| Compound | System | Functional | Remark | Result |
|---|---|---|---|---|
| solution-phase Si-Si bond oxidation of SiH2(SiH3)-SiH3 (Si cluster model, oxidizer: H2O2, solvent: water) | 3 further explicit waters, etchant at 1 mol/L, a second alternative to the lowest path found, one-step oxidation | ωB97M-V/C-PCM//B3LYP-D4 | this method missed its lab check | Gibbs energy of activation at 25 °C taken as the largest increase from the reactants or any preceding minimum 147.8 kJ/mol |
| aqueous cleavage of the Ge-Cl bond of Ge(OH)3-Cl by H2O2 (keeping its O-O bond) | plus 3 explicit H2O, etchant conc. 1 M, proceeding associatively | r2SCAN-D4/SMD//B3LYP-D4 | this method missed its lab check | Gibbs energy of activation at 25 °C taken as the largest increase from the reactants or any preceding minimum 34.1 kJ/mol; common logarithm of the transition-state theory (TST) rate per bond per second in 1 molar etchant at 25 °C 6.8 |
| aq. Cl2 oxidation of In(OH)2(H2O)-PH2 (In-P bond, InP cluster model) | stepwise oxidative pathway, 1 M etchant, 3 added explicit waters | ωB97M-V/C-PCM//B3LYP-D4 | this method missed its lab check; rough, as its top isn't a saddle; the metal has fewer neighbors than in many solids, so may react far more easily than its film; the metal may hold too few waters; ωB97M-V's barriers on metals are below measured ones | Gibbs energy of activation at 25 °C taken as the largest increase from the reactants or any preceding minimum 8.6 kJ/mol; common logarithm of the transition-state theory (TST) rate per bond per second in 1 molar etchant at 25 °C 11.3 |
| Si-O bond breaking by HF(aq) plus H3O⁺(aq) in SiO2 modeled as a SiF3-OSiH3 cluster | associative mechanism, 3 additional explicit waters, preformed etchant complex at 1 mol/L | PBE0-D3(BJ)/SMD//B3LYP-D4 | this method missed its lab check | Gibbs energy of activation at 25 °C taken as the largest increase from the reactants or any preceding minimum 54.6 kJ/mol; log10 of the reaction rate per bond in 1/s from the Eyring equation at 25 °C with the preassociated etchant complex at 1 M 3.2 |
| Ge-H oxidation in GeH2(SiH3)-H (SiGe model cluster) by CH3COOOH(aq) | extra explicit H2O: 3, etchant: 1 mol/L, mechanism: one-step oxidation | ωB97M-V/SMD//B3LYP-D4 | this method missed its lab check; B3LYP-D4 and ωB97M-V disagree, so the saddle may be misplaced; probably too high, as this functional overestimates saddles with a long O-O bond; ωB97M-V's barriers for Ge and SiGe are far above those from measured etch rates | Gibbs energy of activation at 25 °C taken as the largest increase from the reactants or any preceding minimum 133.9 kJ/mol; common logarithm of the transition-state theory (TST) rate per bond per second in 1 molar etchant at 25 °C -10.7; common logarithm of the per-bond second-order rate constant k_2 in L mol⁻¹ s⁻¹ (Eyring theory, 25 °C, infinite dilution) -10.7 |
| aqueous-phase scission of the tantalum–oxygen bond in TaO(OH)2-OTaO(OH)2 (a molecular model for Ta2O5) by H2O2 (whose oxygen–oxygen bond stays intact) | 3 additional explicit water molecules, 1 M etchant, pathway in which the metal first binds the incoming group | LC-ωPBE-D3(BJ)/SMD//B3LYP-D4 | this method missed its lab check; the metal has fewer neighbors than in many solids, so may react far more easily than its film; the metal may hold too few waters; ωB97M-V's barriers on metals are below measured ones; forms with a further bridge, which can be much lower, were left out | Gibbs energy of activation at 25 °C taken as the largest increase from the reactants or any preceding minimum 63.2 kJ/mol; common logarithm of the transition-state theory (TST) rate per bond per second in 1 molar etchant at 25 °C 1.7 |
| Si-N bond breaking by H2O (H2SO4-assisted, aqueous, Si3N4 cluster model Si(NH2)2F-NHSiH3) | with 3 extra waters treated explicitly, 1 mol L⁻¹ preassembled etchant, via an associative path other than the lowest path identified | r2SCAN-D4/SMD//B3LYP-D4 | this method missed its lab check; ωB97M-V's Si-N barriers are far below those from measured etch rates | Gibbs energy of activation at 25 °C taken as the largest increase from the reactants or any preceding minimum 73.4 kJ/mol |
| aqueous cleavage of the Si-Si bond of Si(SiH3)(CH3)(OH)-SiH3 (a cluster model of silicon with carbon) by water | direct mechanism in pure water, no adduct, 3 extra explicit H2O | ωB97M-V/C-PCM//B3LYP-D4 | this method missed its lab check | Gibbs energy of activation at 25 °C taken as the largest increase from the reactants or any preceding minimum 115.8 kJ/mol; per-bond log10 TST rate (rate in s⁻¹) in water alone at T = 25 °C -7.5 |
| Si–Si bond oxidation by H2O2 in water (SiH2(OH)-Si(GeH3)3 cluster model of SiGe) | stepwise oxidative pathway, 1 M etchant, 3 added explicit waters | ωB97M-V/C-PCM//B3LYP-D4 | this method missed its lab check | Gibbs energy of activation at 25 °C taken as the largest increase from the reactants or any preceding minimum 93.4 kJ/mol; common logarithm of the transition-state theory (TST) rate per bond per second in 1 molar etchant at 25 °C -3.6 |
| aqueous cleavage of the Si-O bond of Si(OSi(OH)3)F2-OSi(OH)3 (a cluster model of SiO2) by water | neat H₂O, associative path, 3 added explicit H₂O | ωB97M-V/C-PCM//B3LYP-D4 | this method missed its lab check | Gibbs energy of activation at 25 °C taken as the largest increase from the reactants or any preceding minimum 47.7 kJ/mol; per-bond log10 TST rate (rate in s⁻¹) in water alone at T = 25 °C 4.4 |
| the aqueous cleavage of the Si-O bond of SiF3-OSiF3 (a cluster model of SiO2) by HF | 3 further explicit waters, etchant at 1 mol/L, associative path | ωB97M-V/SMD//B3LYP-D4 | this method missed its lab check | Gibbs energy of activation at 25 °C taken as the largest increase from the reactants or any preceding minimum 22.7 kJ/mol; common logarithm of the transition-state theory (TST) rate per bond per second in 1 molar etchant at 25 °C 8.8; common logarithm of the per-bond second-order rate constant k_2 in L mol⁻¹ s⁻¹ (Eyring theory, 25 °C, infinite dilution) 8.8 |
| the aqueous cleavage of the Hf-O bond of Hf(OH)3-OHf(OH)3 (a cluster model of HfO2) by OH⁻ | 1 further explicit water, etchant at 1 mol/L, hydrolysis | LC-ωPBE-D3(BJ)/SMD//B3LYP-D4 | this method missed its lab check; the metal has fewer neighbors than in many solids, so may react far more easily than its film; the metal may hold too few waters; with so few waters the separated reactants lie too high, so the etchant seems too reactive; ωB97M-V's barriers on metals are below measured ones; forms with a further bridge, which can be much lower, were left out | Gibbs energy of activation at 25 °C taken as the largest increase from the reactants or any preceding minimum 58.0 kJ/mol; common logarithm of the transition-state theory (TST) rate per bond per second in 1 molar etchant at 25 °C 2.6 |
| Ga–N bond cleavage in Ga(OH)2(H2O)-NHGa(OH)2(H2O) (a cluster model of GaN) by H2SO4 in aqueous solution | pathway with the new ligand coordinating to the metal first, 3 additional explicit waters, preformed etchant complex at 1 mol/L | ωB97M-V/C-PCM//B3LYP-D4 | this method missed its lab check; the metal has fewer neighbors than in many solids, so may react far more easily than its film; the metal may hold too few waters; ωB97M-V's barriers on metals are below measured ones; forms with a further bridge, which can be much lower, were left out | Gibbs energy of activation at 25 °C taken as the largest increase from the reactants or any preceding minimum 56.8 kJ/mol; log10 of the reaction rate per bond in 1/s from the Eyring equation at 25 °C with the preassociated etchant complex at 1 M 2.8 |
| aqueous cleavage of the Si-O bond of Si(OH)-O at a corner of the prism Si6O9, on the edge between its two triangles, whose other corners bear H (a cluster model of SiO2) by HF2⁻ | with 3 extra explicit water molecules and 1 M etchant, via an associative route other than the lowest route identified | PBE0-D3(BJ)/SMD//B3LYP-D4 | this method missed its lab check | Gibbs energy of activation at 25 °C taken as the largest increase from the reactants or any preceding minimum 66.7 kJ/mol |
| aqueous cleavage of the Sn-O bond of Sn(OH)3-OIn(OH)2(H2O) (a cluster model of an oxide of In, Ga, Zn or Sn, such as IGZO or ITO) by HF with H3O⁺ | pathway with the new ligand coordinating to the metal first, 3 additional explicit waters, preformed etchant complex at 1 mol/L | ωB97M-V/C-PCM//B3LYP-D4 | this method missed its lab check; the metal has fewer neighbors than in many solids, so may react far more easily than its film; the metal may hold too few waters; ωB97M-V's barriers on metals are below measured ones; forms with a further bridge, which can be much lower, were left out | Gibbs energy of activation at 25 °C taken as the largest increase from the reactants or any preceding minimum 47.0 kJ/mol; log10 of the reaction rate per bond in 1/s from the Eyring equation at 25 °C with the preassociated etchant complex at 1 M 4.6 |
| reaction of PO(OH)2-OPO(OH)2 (phosphosilicate glass model cluster) with OH⁻ in water to break the P–O bond | 3 added explicit waters, c(etchant) = 1 mol/L, direct no-adduct path instead of the lowest path located | ωB97M-V/C-PCM//B3LYP-D4 | this method missed its lab check | Gibbs energy of activation at 25 °C taken as the largest increase from the reactants or any preceding minimum 117.0 kJ/mol |
| the aqueous cleavage of the Si-O bond of Si(OH)3-OCH3 (a cluster model of deposited SiO2) by water | 3 further explicit waters, in pure water, associative path | PBE0-D3(BJ)/SMD//B3LYP-D4 | this method missed its lab check | Gibbs energy of activation at 25 °C taken as the largest increase from the reactants or any preceding minimum 84.0 kJ/mol; per-bond log10 TST rate (rate in s⁻¹) in water alone at T = 25 °C -1.9 |
| aqueous-phase rupture of the Si–O linkage in Si(OH)3-OSiH3, a cluster mimicking SiO2, by OH⁻ in the presence of N(CH3)4⁺ | associative mechanism, 3 additional explicit waters, preformed etchant complex at 1 mol/L | ωB97M-V/SMD//B3LYP-D4 | this method missed its lab check | Gibbs energy of activation at 25 °C taken as the largest increase from the reactants or any preceding minimum 52.5 kJ/mol; log10 of the reaction rate per bond in 1/s from the Eyring equation at 25 °C with the preassociated etchant complex at 1 M 3.6 |
| Si–Si bond rupture in aqueous medium with HF2⁻ as the etching species (silicon represented by the cluster SiH2(OH)–SiH2SiH3) | plus 3 explicit H2O, etchant conc. 1 M, proceeding associatively | ωB97M-V/SMD//B3LYP-D4 | this method missed its lab check | Gibbs energy of activation at 25 °C taken as the largest increase from the reactants or any preceding minimum 53.1 kJ/mol; common logarithm of the transition-state theory (TST) rate per bond per second in 1 molar etchant at 25 °C 3.5; common logarithm of the per-bond second-order rate constant k_2 in L mol⁻¹ s⁻¹ (Eyring theory, 25 °C, infinite dilution) 3.5 |
| H2PO4⁻-induced splitting of the Ti–N bond in the oxidized titanium nitride surface model Ti(OH)3-NHTi(OH)3 under aqueous conditions | 3 additional explicit water molecules, 1 M etchant, pathway in which the metal first binds the incoming group | LC-ωPBE-D3(BJ)/SMD//B3LYP-D4 | this method missed its lab check; the metal has fewer neighbors than in many solids, so may react far more easily than its film; the metal may hold too few waters; ωB97M-V's barriers on metals are below measured ones; forms with a further bridge, which can be much lower, were left out | Gibbs energy of activation at 25 °C taken as the largest increase from the reactants or any preceding minimum 40.1 kJ/mol; common logarithm of the transition-state theory (TST) rate per bond per second in 1 molar etchant at 25 °C 5.8 |
| Si(SiH3)(OH)2-SiH3 + HF2⁻ + NH4⁺ (aqueous Si–Si cleavage, Si cluster model) | associative mechanism, 3 additional explicit waters, preformed etchant complex at 1 mol/L | r2SCAN-D4/SMD//B3LYP-D4 | this method missed its lab check | Gibbs energy of activation at 25 °C taken as the largest increase from the reactants or any preceding minimum 53.0 kJ/mol; log10 of the reaction rate per bond in 1/s from the Eyring equation at 25 °C with the preassociated etchant complex at 1 M 3.5 |
| cleavage of the Al–O bond of the aluminum silicate cluster model Al(OH)2(H2O)-OSi(OH)3 by H2PO4⁻ in water | 3 additional explicit water molecules, 1 M etchant, pathway in which the metal first binds the incoming group | r2SCAN-D4/SMD//B3LYP-D4 | this method missed its lab check; the metal has fewer neighbors than in many solids, so may react far more easily than its film; the metal may hold too few waters; ωB97M-V's barriers on metals are below measured ones; forms with a further bridge, which can be much lower, were left out | Gibbs energy of activation at 25 °C taken as the largest increase from the reactants or any preceding minimum 44.0 kJ/mol; common logarithm of the transition-state theory (TST) rate per bond per second in 1 molar etchant at 25 °C 5.1 |
| Si–Si bond rupture in aqueous medium with HF2⁻ as the etching species (silicon represented by the cluster SiHF2–SiH3) | plus 3 explicit H2O, etchant conc. 1 M, proceeding associatively | PBE0-D3(BJ)/SMD//B3LYP-D4 | this method missed its lab check | Gibbs energy of activation at 25 °C taken as the largest increase from the reactants or any preceding minimum 66.0 kJ/mol; common logarithm of the transition-state theory (TST) rate per bond per second in 1 molar etchant at 25 °C 1.2 |
| the aqueous cleavage of the Si-Si bond of SiH3-SiH3 (a cluster model of silicon) by HF with H3O⁺ | 3 further explicit waters, etchant at 1 mol/L, its parts already together, direct path with no adduct | LC-ωPBE-D3(BJ)/SMD//B3LYP-D4 | this method missed its lab check | Gibbs energy of activation at 25 °C taken as the largest increase from the reactants or any preceding minimum 147.2 kJ/mol; log10 of the reaction rate per bond in 1/s from the Eyring equation at 25 °C with the preassociated etchant complex at 1 M -13.0 |